Simulation summary

Crystal; Symmetry; System; Method; Result
Ta2Si3Ge5; R3m; -; SCAN+rVV10; electronic density of states near the Fermi level (within about 0.2 eV) 0.528 states/eV per atom
NbRuNiCu; Pmmm, #47; -; TM; "electronic density of states near the Fermi level (within about 0.2 eV) 0.312 states/eV per atom; ⟨vF⟩ 3.466 10⁵ m/s"
Sn3Ge2C; I-4m2, #119; -1% uniaxial deformation along [001]; hybrid DFT (HSE06); "electronic density of states near the Fermi level (within about 0.2 eV) 0.042 states/eV per atom; strain energy per atom 0.591 meV/atom; σ (uniaxial, tension positive) -0.846 GPa"
In2GaN2As; P3m1, #156; -; DFT (PBEsol); "electronic density of states near the Fermi level (within about 0.2 eV) 0.092 states/eV per atom; G_VRH 38.70 GPa; Young's modulus E in the Hill approximation 103.2 GPa; second-order elastic constant C11 166.8 GPa; second-order elastic constant C12 80.35 GPa; second-order elastic constant C13 61.99 GPa"
Ba2IrZnN; P4/mmm; -; HISS; "electronic density of states near the Fermi level (within about 0.2 eV) 0.418 states/eV per atom; G_VRH 33.27 GPa; Young's modulus E in the Hill approximation 85.11 GPa; second-order elastic constant C11 96.72 GPa; second-order elastic constant C12 17.71 GPa; second-order elastic constant C13 25.86 GPa"
WSn2S2Se4; P3m1, #156; -; r2SCAN+rVV10; "electronic density of states near the Fermi level (within about 0.2 eV) 0.195 states/eV per atom; G_VRH 23.78 GPa; Young's modulus E in the Hill approximation 59.05 GPa; second-order elastic constant C11 135.1 GPa; second-order elastic constant C12 35.53 GPa; second-order elastic constant C13 12.37 GPa"
HfTiTe4; P2/m, #10; at 4.5 GPa; rVV10; electronic density of states near the Fermi level (within about 0.2 eV) 0.388 states/eV per atom
W3N; P6322; -; HSEsol; electronic density of states near the Fermi level (within about 0.2 eV) 0.392 states/eV per atom
KNaLiSb; R3m; on the lattice of KNaLiAs; PBEsol+D3(BJ); electronic density of states near the Fermi level (within about 0.2 eV) 0.064 states/eV per atom
Ti6Ga2N; I4/mmm; -; HLE17; electronic density of states near the Fermi level (within about 0.2 eV) 1.315 states/eV per atom
TaTi3Si4; Pm, #6; -; r2SCAN+SOC; electronic density of states near the Fermi level (within about 0.2 eV) 0.468 states/eV per atom
NbNi6Si; P-6m2, #187; -; r2SCAN+rVV10; electronic density of states near the Fermi level (within about 0.2 eV) 0.387 states/eV per atom